Computed values

Crystal & System & Functional & Remark & Result \\
\hline
bare, unpassivated (10$\bar{1}$0) AlN & N atom (bonded to 2 C and Si, and to Al of the surface) of intact adsorbed SiMe3(NMe2), adsorbed at a surface density of 1.08 × 10¹⁴ per cm² & PBEsol ΔSCF on r2SCAN+rVV10 geometries & its lab check passed, but had no case like this; at best metastable, as a reacted form is lower & E$_B$(N 1s) (adsorbate-free surface E$_{vac}$ = 0, calibrated to one experimental line) 404.87 eV; N 1s CLS relative to the substrate component 3.52 eV \\
bare W(110) & N atom (bonded to 3 Si, and to W of the surface) of intact adsorbed trisilylamine, coverage 0.88 per nm² & RPBE ΔSCF on r2SCAN+rVV10 geometries & its lab check passed, but had no case like this; partly dissociated, with a bond stretched by over 18%; at best metastable, as a reacted form is lower & N 1s core-level binding energy (CLBE, Fermi-level reference, aligned to one measured peak) 397.43 eV \\
α-cristobalite SiO2(101) with 4.9 single silanols per nm² & N atom (in a molecule with no bond to the surface; bonded to 2 C and Hf; accepting an H bond from O; one of 4 alike) of intact adsorbed Hf(NEt2)4, coverage 0.61 per nm² & HSE06 ΔSCF on r2SCAN+rVV10 geometries & its lab check passed, but had no case like this; at best metastable, as a reacted form is lower & E$_B$(N 1s) (adsorbate-free surface E$_{vac}$ = 0, calibrated to one experimental line) 402.88 eV \\
bare Cu(100) & N atom (in C2H6N; bonded to 2 C, and to 2 Cu of the surface) of the adsorbed product of the step SiMe3(NMe2) → SiMe3* + NMe2*, coverage 0.99 per nm² & RPBE ΔSCF on r2SCAN+rVV10 geometries & its lab check passed, but had no case like this; the product may have lower forms & N 1s core-level binding energy (CLBE, Fermi-level reference, aligned to one measured peak) 397.80 eV \\
bare, unpassivated (100) TiN & surface N atom (bonded to 5 Ti, and to Si of the adsorbate; level with the adsorbate-free surface's top heavy atom) beside intact adsorbed SiH4, adsorbed at a surface density of 0.86 × 10¹⁴ per cm² & RPBE ΔSCF on r2SCAN+rVV10 geometries & its lab check passed, but had no case like this & N 1s core-level binding energy (CLBE, Fermi-level reference, aligned to one measured peak) 397.48 eV; N 1s CLS relative to the substrate component 0.26 eV \\
hydroxyl-covered monoclinic HfO$_2$($\bar{1}$11) with OH densities of 2.3 nm⁻² (terminal) and 2.3 nm⁻² (bridging) & N atom (bonded to 2 H and C, and to Hf of the surface; donating an H bond to O) of intact adsorbed aniline, adsorbed at a surface density of 0.76 × 10¹⁴ per cm² & HSE06 ΔSCF on r2SCAN+rVV10 geometries & its lab check passed, but had no case like this & E$_B$(N 1s) (adsorbate-free surface E$_{vac}$ = 0, calibrated to one experimental line) 404.88 eV \\
bare α-Al2O3(0001) & N atom (in C8H24N4Ta; bonded to 2 C and Ta, and to Al of the surface; one of 2 alike) of reacted Ta(NMe2)5 (split into C8H24N4Ta (on Al and O) and C2H6N (on Al)), coverage 0.73 per nm² & PBEsol ΔSCF on r2SCAN+rVV10 geometries & its lab check passed, but had no case like this; other products may be lower & E$_B$(N 1s) (adsorbate-free surface E$_{vac}$ = 0, calibrated to one experimental line) 404.47 eV \\
Ru(0001) slab with an ordered (2×2) overlayer of O adatoms in threefold hcp positions (¼ monolayer) & N atom (bonded to H, C and N; donating an H bond to O) of intact adsorbed 1,2,4-triazole, adsorbed at a surface density of 0.99 × 10¹⁴ per cm² & r2SCAN ΔSCF on r2SCAN+rVV10 geometries & its lab check passed, but had no case like this & N 1s core-level binding energy (CLBE, Fermi-level reference, aligned to one measured peak) 400.83 eV \\
β-Si$_3$N$_4$(0001) (6.0 NH$_2$/nm², 6.0 NH/nm²) & surface N atom (bonded to H and Si, and to Si of the adsorbate; donating an H bond to N; level with the adsorbate-free surface's top heavy atom) beside the adsorbed product of the step N-H* + SiMe3Cl → N-SiMe2Cl* + CH4, adsorbed at a surface density of 0.67 × 10¹⁴ per cm² & HSE06 ΔSCF on r2SCAN+rVV10 geometries & its lab check passed, but had no case like this; the product may have lower forms & E$_B$(N 1s) (adsorbate-free surface E$_{vac}$ = 0, calibrated to one experimental line) 401.24 eV; N 1s CLS relative to the substrate component 0.80 eV \\
Si(100)-2×1 surface saturated with H–Si–Si–OH dimers, all oriented the same way within a row & N atom (in C11H24N3Zr; bonded to H, 2 C and Zr) of reacted ZrCp(NMe2)3 (turned into C11H24N3Zr (with H from the slab, on O)), adsorbed at a surface density of 0.85 × 10¹⁴ per cm² & r2SCAN ΔSCF on r2SCAN+rVV10 geometries & its lab check passed, but had no case like this; other products may be lower & E$_B$(N 1s) (adsorbate-free surface E$_{vac}$ = 0, calibrated to one experimental line) 404.70 eV \\
clean Rh(111) & N atom (in N2; bonded to N) of reacted N2O (split into N2 (on Rh) and O (on Rh)), adsorbed at a surface density of 1.01 × 10¹⁴ per cm² & r2SCAN ΔSCF on r2SCAN+rVV10 geometries & other products may be lower & N 1s core-level binding energy (CLBE, Fermi-level reference, aligned to one measured peak) 398.98 eV \\
(111)-oriented CoSi$_2$ with a bare surface ending in the atomic planes Si, Co, Si & N atom (bonded to 2 C and Sn) of intact adsorbed Sn(NMe2)4, adsorbed at a surface density of 0.91 × 10¹⁴ per cm² & r2SCAN ΔSCF on r2SCAN+rVV10 geometries & its lab check passed, but had no case like this; partly dissociated, with a bond stretched by over 18%; at best metastable, as a reacted form is lower; the hole is probably overscreened in this small cell; a charge-transfer final state, so the main line may lie higher & N 1s core-level binding energy (CLBE, Fermi-level reference, aligned to one measured peak) 398.19 eV \\
bare, unpassivated (10$\bar{1}$0) GaN & surface N atom (bonded to 3 Ga, and to In of the adsorbate; level with the adsorbate-free surface's top heavy atom) beside reacted InMe3 (split into CH3In (on Ga and N), CH3 (on N) and CH3 (on Ga)), adsorbed at a surface density of 1.01 × 10¹⁴ per cm² & r2SCAN ΔSCF on r2SCAN+rVV10 geometries & its lab check passed, but had no case like this; other products may be lower & E$_B$(N 1s) (adsorbate-free surface E$_{vac}$ = 0, calibrated to one experimental line) 401.77 eV; N 1s CLS relative to the substrate component -0.02 eV; initial-state N 1s chemical shift referenced to the substrate signal 0.07 eV; final-state contribution to the N 1s core-level shift relative to the substrate peak -0.09 eV \\
bare C54-TiSi2(001) & N atom (in C8H24N4Ta; bonded to 2 C and Ta; N-C 1.44 to 1.46 Å, N-Ta 2.04 Å) of reacted Ta(NMe2)5 (split into C8H24N4Ta (on Si and Ti) and C2H6N (on Ti)), coverage 0.64 per nm² & r2SCAN ΔSCF on r2SCAN+rVV10 geometries & its lab check passed, but had no case like this; the thin slab distorts; the surface is metastable, as it has a lower form; other products may be lower & N 1s core-level binding energy (CLBE, Fermi-level reference, aligned to one measured peak) 398.37 eV \\
bare cubic TaN(100), distorted & N atom (in C6H15NSi; bonded to 2 C and Si, and to Ta of the surface) of reacted SiH3(NiPr2) (split into C6H16NSi (on N and Ta) and H (on Ta)), coverage 0.65 per nm² & r2SCAN ΔSCF on r2SCAN+rVV10 geometries & its lab check passed, but had no case like this; the thin slab distorts; the surface is metastable, as it has a lower form; the slab is probably too thin, so it may be 0.4 eV off; other products may be lower & N 1s core-level binding energy (CLBE, Fermi-level reference, aligned to one measured peak) 399.10 eV; N 1s CLS relative to the substrate component 0.68 eV; initial-state N 1s chemical shift referenced to the substrate signal -0.48 eV; final-state contribution to the N 1s core-level shift relative to the substrate peak 1.16 eV \\
p(2×1)-O/Mo(110) (0.5 ML, threefold hollow) & N atom (bonded to H, N and C) of intact adsorbed benzotriazole, adsorbed at a surface density of 0.89 × 10¹⁴ per cm² & PBEsol ΔSCF on r2SCAN+rVV10 geometries & its lab check passed, but had no case like this & N 1s core-level binding energy (CLBE, Fermi-level reference, aligned to one measured peak) 400.59 eV \\
monoclinic HfO$_2$(001) slab confined between the (001) faces of two TaN electrodes & N atom (bonded to 4 Ta at 2.18 to 2.32 Å and 1 Hf at 2.27 Å; in the electrode's outer plane) in a stack & PBEsol ΔSCF on r2SCAN geometries & atoms' shifts narrowly missed their lab check; one small model of the interface; the stack has a lower, rebuilt form & N 1s core-electron binding energy (CEBE) from the Fermi level, with one-line calibration to experiment 397.68 eV; N 1s binding energy shift relative to the average peak position in the electrode interior -0.32 eV; N 1s XPS shift (initial-state part, referenced to the average peak position inside the electrode) -0.30 eV; final-state component of the N 1s CLS (vs. mean line in the electrode interior) -0.02 eV \\
gaseous ethylenediamine & N atom (bonded to 2 H and C; N-C 1.46 Å), free molecule & HSE06 ΔSCF on r2SCAN+rVV10 geometries & - & N 1s binding energy (referenced to the vacuum level, calibrated to one measured line) 404.53 eV; N 1s core-level shift with respect to N bound to 3 H atoms in gaseous NH$_3$ -0.99 eV \\
pristine am-InGaZnO$_4$ surface & N atom (in C8H24N4Ta; bonded to 2 C and Ta, and to Ga of the surface) of the adsorbed product of the step Ta(NMe2)5 → Ta(NMe2)4* + NMe2*, adsorbed at a surface density of 0.86 × 10¹⁴ per cm² & PBEsol ΔSCF on r2SCAN+rVV10 geometries & its lab check passed, but had no case like this; one small patch, and a learned potential made the glass; the product may have lower forms & E$_B$(N 1s) (adsorbate-free surface E$_{vac}$ = 0, calibrated to one experimental line) 404.39 eV \\
hydroxyl-covered anatase TiO$_2$(001) with a terminal OH density of 4.7 × 10¹⁴ cm⁻² & N atom (bonded to 2 C and Si, and to Ti of the surface) of intact adsorbed SiMe3(NMe2), adsorbed at a surface density of 0.78 × 10¹⁴ per cm² & r2SCAN ΔSCF on r2SCAN+rVV10 geometries & its lab check passed, but had no case like this; the real surface's full reconstruction is left out; at best metastable, as a reacted form is lower & E$_B$(N 1s) (adsorbate-free surface E$_{vac}$ = 0, calibrated to one experimental line) 404.12 eV \\
p(2×2)-O/Ir(111) (0.25 ML, fcc hollow) & N atom (bonded to H, N and C; donating an H bond to O) of intact adsorbed benzotriazole, adsorbed at a surface density of 0.98 × 10¹⁴ per cm² & PBEsol ΔSCF on r2SCAN+rVV10 geometries & its lab check passed, but had no case like this & N 1s core-level binding energy (CLBE, Fermi-level reference, aligned to one measured peak) 400.47 eV \\
gaseous N,N'-dimethyl-2,4-pentanediimine (enamine) (Hnacnac) & N atom (bonded to 2 C; accepting an H bond from N), free molecule & PBEsol ΔSCF on r2SCAN+rVV10 geometries & - & N 1s binding energy (referenced to the vacuum level, calibrated to one measured line) 402.90 eV; N 1s core-level shift with respect to N bound to 3 H atoms in gaseous NH$_3$ -2.61 eV \\
amorphous Al$_2$O$_3$/amorphous InGaZn$_4$O$_7$ heterostructure & added N atom (bonded to 1 H at 1.02 Å and 3 Zn at 1.94 to 2.03 Å; 2.0 Å into the amorphous InGaZn4O7 from the interface) at N on O's site with added H (charge 0; 1.7 Å into the amorphous InGaZn4O7 from the interface) in a stack & r2SCAN ΔSCF on HSE06 geometries & atoms' shifts narrowly missed their lab check; one small model of the interface; a lower structure may be missing & N 1s peak position (binding energy, amorphous InGaZn$_4$O$_7$ VBM at zero, calibrated to one experimental peak) 395.68 eV \\